Simulation summary

[PET-OMat-S (machine-learned potential)] BiGeSbSe4 (No. 119), at 1.5 GPa: mean atomic volume = 26.9 Å^3/atom